When a (11$\bar{2}$0)-oriented surface of PtAu$_3$ (space group P$\bar{6}$m2, no. 187) (8.4 Å film) is calculated with r2SCAN, the electron work function is 5.04 eV.
We ran PBEsol on the neutral Ti vacancy in TiMo$_2$Al$_2$ (space group P4/mbm, no. 127) (30-atom cell, from the pure elements) and found that its E$_{form}$ is 3.10 eV.